Calculations on rhombohedral CdLa₂MnO₆ (R3̄) with rVV10 yield an elastic constant C33 of 212.6 GPa, an elastic constant C44 of 25.48 GPa, a largest spin moment on one atom of 2.525 μB, a magnetocrystalline anisotropy (positive for an easy axis) of 0.008 meV/atom, a magnetocrystalline anisotropy per volume (positive for an easy axis) of 0.097 MJ/m³ and an orbital moment of the most magnetic element of -0.026 μB.

Calculations on hexagonal V₄C₂InSn (P6̄m2) (keeping the V₄C₂SnGe lattice) with DFT (r2SCAN) yield an elastic constant C33 of 354.9 GPa, an elastic constant C44 of 150.4 GPa, a Poisson's ratio (Hill average) of 0.282, a longitudinal speed of sound in a polycrystal of 6.700 km/s, a transverse speed of sound in a polycrystal of 3.689 km/s and an elastic Debye temperature of 526.7 K.

With DFT (PBEsol), we obtain for rhombohedral InGa₃Al₃As₇ (R3m) (keeping the InGa₃Al₃P₇ lattice) an elastic constant C33 of 182.7 GPa, an elastic constant C44 of 32.41 GPa, a Poisson's ratio (Hill average) of 0.343, a longitudinal speed of sound in a polycrystal of 5.517 km/s, a transverse speed of sound in a polycrystal of 2.696 km/s and an elastic Debye temperature of 326.9 K.

With SOGGA, we obtain for tetragonal Ca₂MgGeN (P4/mmm) (remark: doubtful) an elastic constant C33 of 139.2 GPa.

With DFT (r2SCAN), we obtain for rhombohedral NaLaTl₂I₆ (R3) an elastic constant C33 of 14.90 GPa, an elastic constant C44 of 5.35 GPa, a Poisson's ratio (Hill average) of 0.368, a longitudinal speed of sound in a polycrystal of 1.973 km/s, a transverse speed of sound in a polycrystal of 0.901 km/s and an elastic Debye temperature of 84.58 K.

With DFT (r2SCAN), we obtain for tetragonal Ti₂MnRh₂CuGa₂ (P4̄m2) an elastic constant C33 of 269.2 GPa, an elastic constant C44 of 110.8 GPa, a Poisson's ratio (Hill average) of 0.303, a longitudinal speed of sound in a polycrystal of 6.035 km/s, a transverse speed of sound in a polycrystal of 3.205 km/s and an elastic Debye temperature of 448.4 K.

With DFT (r2SCAN), we obtain for rhombohedral AsGaCl₆ (R3̄) an elastic constant C33 of 81.88 GPa, an elastic constant C44 of 33.51 GPa, a Poisson's ratio (Hill average) of 0.214, a longitudinal speed of sound in a polycrystal of 4.606 km/s, a transverse speed of sound in a polycrystal of 2.777 km/s and an elastic Debye temperature of 323.5 K.

With DFT (PBEsol), we obtain for trigonal PbIr₂S₆ (P3̄1m) an elastic constant C33 of 72.57 GPa, an elastic constant C44 of 22.50 GPa, a Poisson's ratio (Hill average) of 0.361, a longitudinal speed of sound in a polycrystal of 3.909 km/s, a transverse speed of sound in a polycrystal of 1.821 km/s and an elastic Debye temperature of 224.7 K.

With DFT (PBEsol), we obtain for tetragonal VW₇ (P4/mmm) an elastic constant C33 of 533.5 GPa, an elastic constant C44 of 138.5 GPa, a Poisson's ratio (Hill average) of 0.295, a longitudinal speed of sound in a polycrystal of 5.288 km/s, a transverse speed of sound in a polycrystal of 2.853 km/s and an elastic Debye temperature of 381.6 K.

With hybrid DFT (HSE06), we obtain for trigonal Ta₃CrAl₂C₂ (P3m1) an elastic constant C33 of 326.6 GPa, an elastic constant C44 of 166.9 GPa, a Poisson's ratio (Hill average) of 0.240, a longitudinal speed of sound in a polycrystal of 6.028 km/s, a transverse speed of sound in a polycrystal of 3.525 km/s and an elastic Debye temperature of 490.0 K.

With DFT (PBEsol), we obtain for trigonal NbTa₂SiC₄ (P3m1) an elastic constant C33 of 334.8 GPa, an elastic constant C44 of 56.15 GPa, a Poisson's ratio (Hill average) of 0.339, a longitudinal speed of sound in a polycrystal of 6.092 km/s, a transverse speed of sound in a polycrystal of 3.007 km/s and an elastic Debye temperature of 427.9 K.

Calculations on rhombohedral Hf₅W₂ (R3̄m) with DFT (PBEsol) (remark: doubtful: the cells may differ in a second way, such as a distortion that only some of them made, so their differences needn't come from the stated change) yield an elastic constant C33 of 205.3 GPa and an elastic constant C44 of 32.84 GPa.

With DFT (PBEsol), we obtain for hexagonal Sc₃CoGa₃Ge₂ (P6̄2m) an elastic constant C33 of 202.4 GPa, an elastic constant C44 of 97.30 GPa, a Poisson's ratio (Hill average) of 0.213, a longitudinal speed of sound in a polycrystal of 5.826 km/s, a transverse speed of sound in a polycrystal of 3.518 km/s and an elastic Debye temperature of 456.6 K.

With DFT (PBEsol), we obtain for trigonal TaCr₃Al₂C₂ (P3m1) an elastic constant C33 of 352.4 GPa, an elastic constant C44 of 147.8 GPa, a Poisson's ratio (Hill average) of 0.218, a longitudinal speed of sound in a polycrystal of 7.187 km/s, a transverse speed of sound in a polycrystal of 4.314 km/s and an elastic Debye temperature of 626.0 K.

With DFT (PBEsol), we obtain for rhombohedral BiGaCl₆ (R3̄) an elastic constant C33 of 56.34 GPa, an elastic constant C44 of 26.07 GPa, a Poisson's ratio (Hill average) of 0.236, a longitudinal speed of sound in a polycrystal of 3.481 km/s, a transverse speed of sound in a polycrystal of 2.046 km/s and an elastic Debye temperature of 232.4 K.

Calculations on tetragonal Hf₃Si₂ (P4/mbm) with DFT (r2SCAN) yield an elastic constant C33 of 212.6 GPa, an elastic constant C44 of 126.2 GPa, a Poisson's ratio (Hill average) of 0.214, a longitudinal speed of sound in a polycrystal of 5.152 km/s, a transverse speed of sound in a polycrystal of 3.107 km/s and an elastic Debye temperature of 390.7 K.

Calculations on tetragonal Sc₃Ag₂In (P4/mmm) with BEEF-vdW yield an elastic constant C33 of 86.88 GPa, an elastic constant C44 of 49.48 GPa, a Poisson's ratio (Hill average) of 0.312, a longitudinal speed of sound in a polycrystal of 4.299 km/s, a transverse speed of sound in a polycrystal of 2.248 km/s and an elastic Debye temperature of 269.5 K.

With DFT (PBEsol), we obtain for ZrOS (P4/nmm) (on the lattice of UOS) an elastic constant C33 of 100.1 GPa, an elastic constant C44 of 49.26 GPa, a Poisson's ratio (Hill average) of 0.260, a longitudinal speed of sound in a polycrystal of 5.478 km/s, a transverse speed of sound in a polycrystal of 3.122 km/s and an elastic Debye temperature of 414.9 K.

With DFT (r2SCAN), we obtain for rhombohedral AgInSTe (R3m) an elastic constant C33 of 71.14 GPa, an elastic constant C44 of 9.79 GPa, a Poisson's ratio (Hill average) of 0.416, a longitudinal speed of sound in a polycrystal of 3.338 km/s, a transverse speed of sound in a polycrystal of 1.267 km/s and an elastic Debye temperature of 138.6 K.

Calculations on Ba6NiCu (P-31c) with DFT (PBEsol) yield an elastic constant C33 of 27.61 GPa, an elastic constant C44 of 7.55 GPa, a Poisson's ratio (Hill average) of 0.241, a longitudinal speed of sound in a polycrystal of 2.356 km/s, a transverse speed of sound in a polycrystal of 1.375 km/s and an elastic Debye temperature of 126.9 K.

With DFT (PBEsol), we obtain for tetragonal CrRu₈ (I4/mmm) an elastic constant C33 of 490.4 GPa, an elastic constant C44 of 247.2 GPa, a Poisson's ratio (Hill average) of 0.269, a longitudinal speed of sound in a polycrystal of 6.918 km/s, a transverse speed of sound in a polycrystal of 3.891 km/s and an elastic Debye temperature of 545.6 K.

Calculations on Ag5Cu (P4/mmm) with AM05 yield an elastic constant C33 of 130.3 GPa, an elastic constant C44 of 58.02 GPa, a Poisson's ratio (Hill average) of 0.382, a longitudinal speed of sound in a polycrystal of 3.904 km/s, a transverse speed of sound in a polycrystal of 1.707 km/s and an elastic Debye temperature of 228.2 K.

Calculations on Ta3Ti4 (I4/mmm) with DFT (PBEsol) yield an elastic constant C33 of 166.9 GPa, an elastic constant C44 of 32.04 GPa, a Poisson's ratio (Hill average) of 0.420, a longitudinal speed of sound in a polycrystal of 4.181 km/s, a transverse speed of sound in a polycrystal of 1.556 km/s and an elastic Debye temperature of 205.1 K.

Calculations on tetragonal Rh₃Mg₂In (P4/mmm) with DFT (r2SCAN) yield an elastic constant C33 of 220.3 GPa, an elastic constant C44 of 84.02 GPa, a Poisson's ratio (Hill average) of 0.277, a longitudinal speed of sound in a polycrystal of 5.291 km/s, a transverse speed of sound in a polycrystal of 2.939 km/s and an elastic Debye temperature of 392.3 K.

With hybrid DFT (HSE06), we obtain for trigonal Na₂ThSb₂ (P3̄m1) an elastic constant C33 of 52.03 GPa, an elastic constant C44 of 22.65 GPa, a Poisson's ratio (Hill average) of 0.255, a longitudinal speed of sound in a polycrystal of 3.487 km/s, a transverse speed of sound in a polycrystal of 1.998 km/s and an elastic Debye temperature of 209.2 K.

Calculations on KInBiH (P3m1) with DFT (r2SCAN) yield an elastic constant C33 of 20.23 GPa, an elastic constant C44 of 12.19 GPa, a Poisson's ratio (Hill average) of 0.233, a longitudinal speed of sound in a polycrystal of 2.727 km/s, a transverse speed of sound in a polycrystal of 1.609 km/s and an elastic Debye temperature of 172.2 K.

Calculations on SrLa3Mg4 (P4/mmm) with DFT (PBEsol) yield an elastic constant C33 of 42.45 GPa, an elastic constant C44 of 34.11 GPa, a Poisson's ratio (Hill average) of 0.249, a longitudinal speed of sound in a polycrystal of 3.799 km/s, a transverse speed of sound in a polycrystal of 2.196 km/s and an elastic Debye temperature of 231.1 K.

With hybrid DFT (HSE06), we obtain for rhombohedral Hf₂NbMo₃ (R3̄m) an elastic constant C33 of 305.7 GPa, an elastic constant C44 of 64.85 GPa, a Poisson's ratio (Hill average) of 0.336, a longitudinal speed of sound in a polycrystal of 5.150 km/s, a transverse speed of sound in a polycrystal of 2.562 km/s and an elastic Debye temperature of 325.2 K.

With DFT (PBEsol), we obtain for trigonal CsKGe₂As₂ (P3m1) an elastic constant C33 of 56.58 GPa, an elastic constant C44 of 21.29 GPa, a Poisson's ratio (Hill average) of 0.246, a longitudinal speed of sound in a polycrystal of 3.662 km/s, a transverse speed of sound in a polycrystal of 2.125 km/s and an elastic Debye temperature of 229.7 K.

With DFT (r2SCAN), we obtain for tetragonal Hf₃PdNi₂ (P4/mmm) an elastic constant C33 of 208.8 GPa, an elastic constant C44 of 41.51 GPa, a Poisson's ratio (Hill average) of 0.395, a longitudinal speed of sound in a polycrystal of 4.062 km/s, a transverse speed of sound in a polycrystal of 1.690 km/s and an elastic Debye temperature of 223.3 K.

Calculations on LuCl3 (P63/m) (on the lattice of NpCl3) with DFT (PBEsol) yield an elastic constant C33 of 45.59 GPa, an elastic constant C44 of 22.83 GPa, a Poisson's ratio (Hill average) of 0.313, a longitudinal speed of sound in a polycrystal of 2.752 km/s, a transverse speed of sound in a polycrystal of 1.437 km/s and an elastic Debye temperature of 165.7 K.

Calculations on tetragonal SrPt₃B (P4mm) (keeping the CaPt₃B lattice) with DFT (r2SCAN) yield an elastic constant C33 of 273.0 GPa, an elastic constant C44 of 47.45 GPa, a Poisson's ratio (Hill average) of 0.365, a longitudinal speed of sound in a polycrystal of 4.418 km/s, a transverse speed of sound in a polycrystal of 2.038 km/s and an elastic Debye temperature of 273.0 K.